Computed values

Task: estimate the PBEsol result for Ca diffusion along the Σ5(210)[001] STGB in fcc Rh (remark: the same calculation in r2SCAN missed its lab check; may depend on the cell's width).
Answer: calcium interstitial or interstitialcy migration barrier in the [001] direction 2.41 eV and calcium interstitial or interstitialcy migration barrier in the [1-20] direction 2.66 eV